Calculated properties

CuTaWSe4 (Pmn21), temperature: 600, bands: hse06, carriers: holes, doping: 19 | AMSET without the carriers' screening of phonons (r²SCAN's bands fitted to HSE06's, with spin-orbit coupling) | mobility of holes at 600 K by AMSET: 160 cm²/(V s) | mobility of holes at 600 K by AMSET along the second-best axis: 170 cm²/(V s) | share of polar phonons in the pure crystal's scattering of holes at 600 K: 80 % | rate at which polar phonons scatter holes in the pure crystal at 600 K: 12.9 per ps | mobility with 10¹⁹ holes per cm³ at 600 K by AMSET: 95 cm²/(V s) | conductivity with 10¹⁹ holes per cm³ at 600 K by AMSET: 153 S/cm
TlSe-type TlInS2 (I4/mcm), temperature: 600, bands: hse06, carriers: holes, doping: 19 | AMSET without the carriers' screening of phonons (r²SCAN's bands fitted to HSE06's, with spin-orbit coupling) | mobility of holes at 600 K by AMSET: 7 cm²/(V s) | mobility of holes at 600 K by AMSET along the second-best axis: 10 cm²/(V s) | share of polar phonons in the pure crystal's scattering of holes at 600 K: 97 % | rate at which polar phonons scatter holes in the pure crystal at 600 K: 421.2 per ps | mobility with 10¹⁹ holes per cm³ at 600 K by AMSET: 7 cm²/(V s) | conductivity with 10¹⁹ holes per cm³ at 600 K by AMSET: 12 S/cm
BiCuOSe (P4/nmm), temperature: 600, bands: hse06, carriers: holes, doping: 19 | AMSET without the carriers' screening of phonons (r²SCAN's bands fitted to HSE06's, with spin-orbit coupling) | mobility of holes at 600 K by AMSET: 7 cm²/(V s) | mobility of holes at 600 K by AMSET along the second-best axis: 9 cm²/(V s) | share of polar phonons in the pure crystal's scattering of holes at 600 K: 98 % | rate at which polar phonons scatter holes in the pure crystal at 600 K: 272.3 per ps | mobility with 10¹⁹ holes per cm³ at 600 K by AMSET: 6 cm²/(V s) | conductivity with 10¹⁹ holes per cm³ at 600 K by AMSET: 10 S/cm
InSbS (C2/m) | AMSET without the carriers' screening of phonons (r²SCAN's bands fitted to HSE06's, with spin-orbit coupling) | mobility of holes at 600 K by AMSET: 19 cm²/(V s) | Seebeck coefficient with 10¹⁹ holes per cm³ at 600 K by AMSET: 371 μV/K | mobility of holes at 600 K by AMSET along the second-best axis: 9 cm²/(V s) | rate at which polar phonons scatter holes in the pure crystal at 600 K: 111.9 per ps | share of polar phonons in the pure crystal's scattering of holes at 600 K: 79 % | conductivity with 10¹⁹ holes per cm³ at 600 K by AMSET: 25 S/cm